Crystal, Symmetry, Case, Method, Remark, Result
"hydroxylated α-Al2O3(0001), with 15.3 bridging OH per nm²", -, "band of the symmetric C-H stretch of CH2 bonded to two C (one mode per cell) at the reacting site after the step Ru(chd)(CO)3 → Ru(chd)(CO)2* + CO (chd = 1,3-cyclohexadiene), 1.4 nm² cell", GGA-PBEsol, such values missed their lab check in r2SCAN+rVV10; the product may have lower forms, harm. freq. 2938 cm⁻¹
bare Rh(111), -, "band of the symmetric Rh-F stretch of F bonded to three Rh (one mode per cell) at the reacting site after the step MoF6 → MoF5* + F*, 1.0 nm² cell", GGA-PBEsol, such values missed their lab check in r2SCAN+rVV10; the product may have lower forms, harm. freq. 370 cm⁻¹
bare Mo(110), -, "gain peak (mostly the antisymmetric C-H stretch of CH3 bonded to N) in the infrared difference spectrum (after less before, reacting groups only, field normal to the surface, 20 cm-1 line width) of the step NMe2* → MeN=CH2* + H* (earlier: NMe2 is adsorbed alone), 1.1 nm² cell", r²SCAN+rVV10, such values missed their lab check in r2SCAN+rVV10; the product may have lower forms, harm. freq. 3073 cm⁻¹
adsorbate-free GaN(10-10), -, "band of the symmetric C-H stretch of CH3 bonded to N (2 modes per cell) at the reacting site after the step SiMe3(NMe2) → SiMe3* + NMe2*, supercell cross-section 1.0 nm²", rev-vdW-DF2, the product may have lower forms, intensity-weighted mean harmonic frequency 2841 cm⁻¹
amorphous Si3N4 slab bearing 4.3 NH2 and 4.3 NH per square nanometer of surface, -, "band of the antisymmetric N-H stretch of NH2 bonded to Si (the lower in wavenumber of 2 such; one mode per cell) at the reacting site before the step N-H* + Hf(NMe2)4 → N-Hf(NMe2)3* + HNMe2, supercell cross-section 1.2 nm²", rev-vdW-DF2, "such values missed their lab check in r2SCAN+rVV10; one small patch, and a learned potential made the glass", harm. freq. 3464 cm⁻¹
clean Ru(0001), -, "band of the torsion of CH3 bonded to Si (mixed with the torsion of CH3 bonded to N; one mode per cell) at the reacting site after the step SiMe3* → SiMe2* + Me* (earlier: SiMe3(NMe2) dissociates at its bond to NMe2), supercell cross-section 1.0 nm²", GGA-PBEsol, such values missed their lab check in r2SCAN+rVV10; the product may have lower forms, harm. freq. 361 cm⁻¹
α-cristobalite SiO2(101) with a single-silanol density of 4.9 nm⁻², -, "band of the torsion of OH bonded to Ru (mixed with the torsion of OH bonded to Si; one mode per cell) at the reacting site after the step O-Ru(C5H5)* + H2O → O-Ru(OH)* + CpH (earlier: RuCp2 binds at O-H and loses Cp as CpH), supercell cross-section 1.6 nm²", GGA-PBEsol, "such values missed their lab check in r2SCAN+rVV10; the product may have lower forms; less sure, as it couples to atoms that were held", harm. freq. 445 cm⁻¹
amorphous InGaZnO4 with 6.9 OH per nm², -, "band of the Ga-O stretch of OH bonded to two Ga (mixed with the In-O stretch of OH bonded to Ga and In; the lower in wavenumber of 2 such; one mode per cell) at the reacting site after the step O-GaMe2* + H2O → O-GaMe(OH)* + CH4 (earlier: GaMe3 binds at O-H and loses Me as CH4), 1.2 nm² cell", GGA-PBEsol, "such values missed their lab check in r2SCAN+rVV10; one small patch, and a learned potential made the glass; the product may have lower forms; less sure, as it couples to atoms that were held", harm. freq. 418 cm⁻¹
"OH-covered monoclinic HfO2(-111) (2.3 terminal OH nm⁻², 2.3 bridging OH nm⁻²)", -, "band of the skeletal bend at C bonded to two C and N (mixed with the bend of CH bonded to two C; the highest in wavenumber of 3 such; one mode per cell) at the reacting site after the step OH* + aniline → NHPh* + H2O, supercell cross-section 1.3 nm²", rev-vdW-DF2, such values missed their lab check in r2SCAN+rVV10; the product may have lower forms, harm. freq. 747 cm⁻¹
bare Au(111), -, "band of the rock of CH3 bonded to N (mixed with the antisymmetric N-C stretch of CH3 bonded to N; the 4th highest in wavenumber of 4 such; one mode per cell) at the reacting site after the step SiMe3(NMe2) → SiMe3* + NMe2*, 1.2 nm² cell", GGA-PBEsol, such values missed their lab check in r2SCAN+rVV10; the real surface's full reconstruction is left out; the product may have lower forms, harm. freq. 997 cm⁻¹
wurtzite ZnO, P6_3mc, "N at the O position complexed with a Zn vacancy defect, charge +1, C1 symmetry, local vibrational mode: the highest of 3, mainly a stretch of O-N", HSE06 at r²SCAN's lattice, "its lab check passed, but had no case like this; the defect's name may not fit its relaxed structure", harm. freq. 1605 cm⁻¹
bixbyite In2O3, Ia-3, "Hf at the In position complexed with an O interstitial, charge -1, C1 symmetry, local vibrational mode: the 2nd highest of 5", RPBE at r²SCAN's lattice, "its lab check passed, but had no case like this", "harmonic vibrational frequency (80-site supercell, single k-point) 703 cm⁻¹"
clean Ir(111), -, "band of the Al-Cl stretch of Cl bonded to Al (one mode per cell) at the reacting site after the step AlCl3 → AlCl2* + Cl*, supercell cross-section 1.0 nm²", rev-vdW-DF2, such values missed their lab check in r2SCAN+rVV10; the product may have lower forms, harm. freq. 548 cm⁻¹
α-quartz GeO2, P3_121, "Si at the Ge position complexed with Y at the Ge position, charge -1, C1 symmetry, local vibrational mode: the 7th highest of 7, in a phonon gap", r²SCAN, "its lab check passed, but had no case like this; the structure may be metastable in r2SCAN", harm. freq. 362 cm⁻¹; harmonic LVM frequency ω with ³⁰Si instead of ²⁸Si as the defect Si atom 360 cm⁻¹
HfSiO4, I41/amd, "B on Si's site next to P on Si's site, charge 0, Cs symmetry, local vibrational mode: the 2nd highest of 6, mostly of atoms other than the defect's P and B, in a phonon gap", RPBE at r²SCAN's lattice, "its lab check passed, but had no case like this", harm. freq. 856 cm⁻¹
2H-WSe2, P6_3/mmc, "N at the Se position complexed with Ta at the W position, 2H polytype, at the measured lattice, charge 0, Cs symmetry, local vibrational mode: the 3rd highest of 4", GGA-PBEsol, -, harm. freq. 563 cm⁻¹
"SH/H-terminated Ge(100)-(2×1) (one of each per dimer, all SH on the same side of the dimer row)", -, "band of the antisymmetric C-H stretch of CH3 bonded to N (the lower in wavenumber of 2 such; 9 modes per cell) at the reacting site after the step S-H* + Hf(NMe2)4 → S-Hf(NMe2)3* + HNMe2, supercell cross-section 1.3 nm²", r²SCAN+rVV10, the product may have lower forms, intensity-weighted mean harmonic frequency 2996 cm⁻¹; Morse-corrected vibrational frequency 2864 cm⁻¹; harmonic wavenumber after deuteration (H → D) 2219 cm⁻¹
C, Fd-3m, "Ge on C's site next to interstitial C, charge +1, C1 but nearly Cs symmetry, further mode above the host's phonon bands: the 2nd highest of 2, largest on a C with 3 C and 1 Ge as neighbours", r²SCAN, -, harm. freq. 1382 cm⁻¹
"AlN(10-10), with one OH on each top Al and one H on each top N", -, "band of the antisymmetric C-H stretch of CH3 bonded to N (the lower in wavenumber of 2 such; 5 modes per cell) at the reacting site after the step O-H* + Hf(NMe2)4 → O-Hf(NMe2)3* + HNMe2, 0.9 nm² cell", r²SCAN+rVV10, noisy force constants; the product may have lower forms, intensity-weighted mean harmonic frequency 2939 cm⁻¹; Morse-corrected vibrational frequency 2804 cm⁻¹; harmonic wavenumber after deuteration (H → D) 2176 cm⁻¹
cubic Y2O3, -, "Hf at the Y position complexed with Si at the Y position, charge 0, C1 symmetry, local vibrational mode: the 3rd highest of 3", PBEsol at r²SCAN's lattice, "its lab check passed, but had no case like this", harm. freq. 671 cm⁻¹
β-Ga2O3, -, "C at the O position complexed with Zn at the Ga position, charge 0, at a 3-fold site of O and a 4-fold site of Ga, C1 symmetry, local vibrational mode: the only one, mainly a stretch of O-C", HSE06 at r²SCAN's lattice, "its lab check passed, but had no case like this; may lie within the host's longitudinal optical band", harm. freq. 927 cm⁻¹
monoclinic ZrO2, P2_1/c, "Nb at the Zr position complexed with Si at the Zr position, charge 0, C1 symmetry, local vibrational mode: the highest of 2, mainly a stretch of O-Si", r²SCAN, "its lab check passed, but had no case like this", harm. freq. 947 cm⁻¹; harmonic LVM frequency ω with ³⁰Si instead of ²⁸Si as the defect Si atom 941 cm⁻¹; harmonic LVM frequency with one ¹⁶O located 1.64 Å from the defect Si replaced by ¹⁸O 909 cm⁻¹
W(110)-(2×1)-O with O in threefold hollows at half-monolayer coverage, -, "band of the W-O stretch of O bonded to Hf and three W (the 2nd highest in wavenumber of 3 such; one mode per cell) at the reacting site after the step HfCl4 → HfCl3* + Cl*, supercell cross-section 1.1 nm²", rev-vdW-DF2, such values missed their lab check in r2SCAN+rVV10; the product may have lower forms, harm. freq. 512 cm⁻¹
bare Cu(111), -, "band of the C-C stretch of CH bonded to two C (mixed with the C-C stretch of CH bonded to two C and Cu; bend of CH bonded to two C and Cu; one mode per cell) at the reacting site after the step RuCp2 → Ru(C5H5)* + C5H5*, 0.9 nm² cell", rev-vdW-DF2, such values missed their lab check in r2SCAN+rVV10; the product may have lower forms, harm. freq. 1315 cm⁻¹
zinc-blende SiGe, -, "C at the Si position complexed with a Si vacancy defect, an ordered alloy, charge -1, Cs symmetry, local vibrational mode: the 3rd highest of 3", PBEsol at r²SCAN's lattice, the ground state's spin is unsure; the cell may be too small, "harmonic vibrational frequency (64-site supercell, single k-point) 499 cm⁻¹"
rhombohedral LaAlO3, R-3c, "N on O's site next to Si on Al's site, charge +4, C1 symmetry, local vibrational mode: the 2nd highest of 5 found about its light atoms", r²SCAN, "its lab check passed, but had no case like this", harm. freq. 1024 cm⁻¹; harmonic LVM frequency ω with ³⁰Si instead of ²⁸Si as the defect Si atom 1011 cm⁻¹